Simulation summary

Formula  Case  Method  Remark  Distance from Hf to its nearest bonded O neighbour [Å]  Length of the longest hafnium–oxygen bond [Å]  d(Hf–O_ads) [Å]
hydroxylated (-111) surface of monoclinic HfO2 with 2.3 terminal and 2.3 bridging OH groups per nm²  surface Hf atom (bonded to 6 O, and to O of the adsorbate; 1.8 Å below the adsorbate-free surface's top heavy atom) beside the adsorbed product of the step (O)2Hf(C5H5)(NMe2)* + H2O → (O)2Hf(C5H5)(OH)* + HNMe2 (earlier: HfCp(NMe2)3 binds at O-H and loses NMe2 as HNMe2, then the grafted group loses NMe2 as HNMe2 to another O-H), coverage 0.76 per nm²  r2SCAN+rVV10  the product may have lower forms  2.08  2.35  2.16